DFT results

Calculations on Pd [Fm-3m] (+1.2% uniaxial strain along [110]) with GFN1-xTB (tight binding) yield an E_strained − E_unstrained of -0.159 meV/atom and a stress along the uniaxial loading direction (positive for tension) of 0.200 GPa.
With B1WC, we obtain for CdB2SiO6 [#148] (on the lattice of CdB2GeO6) a computed bandgap energy of 5.21 eV.
Calculations on ZrY2C2N [#12] with PET-OMat-S (machine-learned potential) yield a modulus of rigidity (Hill average) of 96.72 GPa, a VRH Young's modulus of 240.8 GPa, a frequency of the highest optical mode at Γ in the computed cell of 561.7 cm⁻¹, a mixing enthalpy with respect to P-3m1 Y2ZrN3 and P-3m1 Y2ZrC3 of 0.759 meV/atom, an isotropic Poisson ratio (VRH) of 0.245 and a polycrystalline longitudinal sound velocity of 7.032 km s⁻¹.
With DFT-PBEsol, we obtain for Sr2Ca2MgCdAs2Sb2 [Cm] a computed bandgap energy of 0.82 eV.
Calculations on La3NOS2 [#12] with DFT-PBEsol yield a computed minimum direct energy gap of 1.817 eV.
With DFT-r2SCAN, we obtain for HfNb2Mn [Immm] a computed bandgap energy of 0.00 eV.
Calculations on Cu3Ca2 [#164] with PET-MAD-S 1.6 (machine-learned potential) yield a C44 of 11.28 GPa, an isotropic Poisson ratio (VRH) of 0.284, a polycrystalline longitudinal sound velocity of 4.139 km s⁻¹, a polycrystalline shear wave velocity of 2.272 km s⁻¹ and a Debye temperature (elastic) of 261.7 K.
With r²SCAN+D3(BJ), we obtain for Ti2S3Se [#164] (on the lattice of Hf2S3Se) a lowest optical-branch frequency at the BZ center (negative for an imaginary mode) of -113.0 cm⁻¹.
Calculations on Al6NbTi [#65] with DFT-PBEsol yield an intrinsic resistivity at 300 K of 15.2 μΩ cm.
Calculations on TiZrMgO5 [#36] with r²SCAN+D3(BJ)-ATM yield a cell volume per atom of 12.3 Å^3/atom.
With DFT-r2SCAN, we obtain for CuGeAsS [R3m] a lowest optical-branch frequency at the BZ center (negative for an imaginary mode) of 66.33 cm⁻¹, an average lattice thermal conductivity at 300 K of 14.55 W/mK, an in-plane (⊥ c) lattice thermal conductivity at 300 K of 15.27 W/mK and a directionally averaged lattice thermal conductivity at 300 K without isotope scattering of 14.81 W/mK.
Calculations on Nb3W2Mo4 [P-3m1] with DFT-r2SCAN yield a ρab (phonon-limited, 300 K) of 4.965 μΩ cm, a c-axis resistivity due to electron-phonon scattering at 300 K of 6.199 μΩ cm, a λ of 0.235 and an electron mean free path at 300 K of 18.13 nm.
Calculations on Ga2InAs2Sb [#8] with HSE12 yield a computed bandgap energy of 0.84 eV.
Calculations on HfGeTe [#129] with AM05 (remark: without LO-TO splitting) yield a highest phonon wavenumber at q = 0 (without LO–TO splitting) of 209 cm⁻¹.
With DFT-r2SCAN, we obtain for Zr3Te [#223] an isotropic Poisson ratio (VRH) of 0.377, a polycrystalline longitudinal sound velocity of 4.322 km s⁻¹, a polycrystalline shear wave velocity of 1.920 km s⁻¹ and a Debye temperature (elastic) of 230.2 K.
With DFT-PBEsol, we obtain for Ga2NAs [#115] (on the lattice of Ga2NP) a mean nearest-neighbor separation of 2.118 Å and an average distance from the As site to its 4 nearest neighbors of 2.324 Å.
With DFT-PBEsol, we obtain for Ag3Rb3Sb2 [#166] a cell volume per atom of 32.5 Å^3/atom.
With DFT (LDA), we obtain for orthorhombic TiCaO3 [#62] a computed bandgap energy of 2.36 eV. Experiment gives it a band gap of 3.4 eV.
Calculations on CrV2Ti3N6 [#12] with DFT-HSE06 yield a N(E) within ~0.4 eV of EF of 0.240 states/eV per atom, a spin polarization near EF of -30.55 % and a largest atomic spin magnetic moment of 2.470 Bohr magnetons.
Calculations on InCuRh2B [#123] with DFT-HSE06 yield a N(E) within ~0.2 eV of EF of 0.181 states/eV per atom.
With DFT-HSE06, we obtain for SnB2TiS6 [#148] (remark: without LO-TO splitting) a highest phonon wavenumber at q = 0 (without LO–TO splitting) of 832 cm⁻¹.
Calculations on B5N4Sb [#82] with TASK yield a hole eff. mass (directional harmonic avg.) of 0.790 m₀.
With LDA (VWN), we obtain for Ag2SrGeP [#107] a N(E) within ~0.2 eV of EF of 0.218 states/eV per atom.
With HSE06+BSE, we obtain for alpha-quartz SiO2 [P3221] a lowest direct exciton binding energy of 1.323 eV and a 589 nm refractive index with excitonic contributions included of 1.585. Experimentally, it has an exciton binding energy of 0.6 eV (α-quartz, single crystal, approximate, absorption edge minus first exciton peak) and a refractive index of 1.543 (quartz, single crystal, at 755 nm).
Calculations on MgBaS2O8 [#148] (+2.4% biaxial strain in the (10-10) plane) with HSE12 yield a computed bandgap energy of 8.47 eV.
With DFT-PBEsol, we obtain for Ti2ZrHf3N6 [#187] a lowest optical-branch frequency at the BZ center (negative for an imaginary mode) of 74.24 cm⁻¹, a ρab (phonon-limited, 300 K) of 27.76 μΩ cm, a c-axis resistivity due to electron-phonon scattering at 300 K of 10.15 μΩ cm, a λ of 0.350 and an electron mean free path at 300 K of 8.896 nm.
Calculations on TiSnSe4 [P2221] with SOGGA yield a me* of 0.36 m₀.
With AM05, we obtain for Sc4In2YLaTe4 [#107] a cell volume per atom of 26.2 Å^3/atom.
With MS-PBEl, we obtain for InSrBa2N [#123] a formation enthalpy of -0.36 eV/atom.
Calculations on B2AsN [#115] with DFT-HSE06 yield an a of 2.971 Å, a unit cell dimension c of 4.266 Å, a crystal density of 4.875 g/cm^3, a mean nearest-neighbor separation of 1.772 Å, a shortest bond length from B to its first coordination sphere of 1.705 Å and a longest B–X distance (X = first-shell neighbor) of 1.705 Å.
Calculations on CuV2CS2 [#156] with DFT-PBEsol yield a C33 of 331.1 GPa, a C44 of 80.68 GPa, a direction-averaged Drude plasma frequency of 3.277 eV, an intraband plasma energy for polarisation parallel to the basal plane of 3.781 eV, an unscreened plasma frequency along c of 1.905 eV and a direction-averaged resistivity scaling figure of merit (ρ0λ) of 15.58 10⁻¹⁶ Ω m².
With RS-DDH, we obtain for TiO2 [#31] (on the lattice of HfO2) a computed minimum direct energy gap of 3.459 eV. In the lab, unstrained TiO2 (anatase, I41/amd) shows a smallest direct gap of 3.5 eV.